IrAl (space group Pm-3m, no. 221), interstitial P atom, most stable site, P next to 2 Al and 4 Ir, P taken from P2 gas by RPBE on rescaled r2SCAN geometries (remark: not checked against measurements; the real crystal is probably full of vacancies, unlike this ideal one; the small cell strains the interstitial, raising its energy) => energy of solution ΔE_sol (ZPE not included) 5.35 eV, energy of dissolution (r2SCAN ZPVE included) 5.41 eV
CoAl (space group Pm-3m, no. 221), interstitial F atom, most stable site, F next to 2 Al and 2 Co, F taken from F2 gas by r²SCAN (remark: not checked against measurements; run without spin, though r2SCAN would give the crystal moments) => energy of solution ΔE_sol (ZPE not included) 1.44 eV, dissolution energy including zero-point vibrational energy 1.49 eV